Compound	Symmetry	Functional	Remark	Result
YCuSnSe2S	Cmcm, #63	HSE06 + spin-orbit coupling	-	equilibrium electron-hole pair density of the undoped crystal at 900 K 1.2e+15 per cm³
Cu2HfSe3	C2/m	r2SCAN + spin-orbit coupling	The undoped crystal's own electrons and holes change the coefficient by 10 μV/K or more up to 10¹⁸ per cm³ at 600 K and up to 10¹⁹ at 900 K, and the second set's often at heavier doping and lower temperature too. Those values, of which some even have their sign reversed, hang on the gap, and on giving electrons and holes the same relaxation time. r2SCAN usually makes a gap too narrow	equilibrium electron-hole pair density of the undoped crystal at 300 K 3.6e+13 per cm³
Ca2Sb2S5	P2_1/c, #14	HSE06 + spin-orbit coupling	-	equilibrium electron-hole pair density of the undoped crystal at 900 K 3.6e+14 per cm³
BaCdSbF	P4/nmm	HSE06 + spin-orbit coupling	-	equilibrium electron-hole pair density of the undoped crystal at 300 K 3.4e+13 per cm³
SrCaZnAsP	Cmc2_1, #36	HSE06 + spin-orbit coupling	-	equilibrium electron-hole pair density of the undoped crystal at 600 K 4.1e+13 per cm³
Ba3Sn2	P4_32_12, #96	HSE06 + spin-orbit coupling	-	equilibrium electron-hole pair density of the undoped crystal at 300 K 1.1e+14 per cm³
Mg2Al2Se5	P-3m1, #164	HSE06 + spin-orbit coupling	-	equilibrium electron-hole pair density of the undoped crystal at 900 K 1.7e+14 per cm³
orpiment (arsenious sulfide)	-	r2SCAN + spin-orbit coupling	-	equilibrium electron-hole pair density of the undoped crystal at 900 K 8.4e+14 per cm³
Sr3Ti2O5F4	I4/mmm, #139	r2SCAN + spin-orbit coupling	-	equilibrium electron-hole pair density of the undoped crystal at 900 K 8.8e+14 per cm³
Sr5Ge2N6	C2/c, #15	r2SCAN + spin-orbit coupling	-	equilibrium electron-hole pair density of the undoped crystal at 900 K 9e+14 per cm³
In2GeS4	Pnma, #62	HSE06 + spin-orbit coupling	-	equilibrium electron-hole pair density of the undoped crystal at 600 K 1.1e+14 per cm³
Sr2Cu2ZnO2Se2	I4/mmm, #139	HSE06 + spin-orbit coupling	-	equilibrium electron-hole pair density of the undoped crystal at 900 K 3.6e+14 per cm³
Ba3Si4P6	P21/m	r2SCAN + spin-orbit coupling	The undoped crystal's own electrons and holes change the coefficient by 10 μV/K or more up to 10¹⁹ per cm³ at 900 K, and the second set's often at heavier doping and lower temperature too. Those values hang on the gap, and on giving electrons and holes the same relaxation time. r2SCAN usually makes a gap too narrow. HSE06 gives these bands a gap of 1.08 eV	equilibrium electron-hole pair density of the undoped crystal at 300 K 2e+13 per cm³
NaAsS2	P21/c	HSE06 + spin-orbit coupling	-	equilibrium electron-hole pair density of the undoped crystal at 900 K 5.2e+14 per cm³
TiGeO3	I4/m, #87	r2SCAN+U + spin-orbit coupling	-	equilibrium electron-hole pair density of the undoped crystal at 900 K 6.5e+14 per cm³
Sm3TlC	Pm-3m	DFT-HSE06	-	equilibrium electron-hole pair density of the undoped crystal at 300 K 5.8e+19 per cm³
NaZn4As3	R-3m, #166	HSE06 + spin-orbit coupling	-	equilibrium electron-hole pair density of the undoped crystal at 300 K 3.7e+13 per cm³
Sc2S3	Fddd	r2SCAN + spin-orbit coupling	-	equilibrium electron-hole pair density of the undoped crystal at 600 K 2.1e+14 per cm³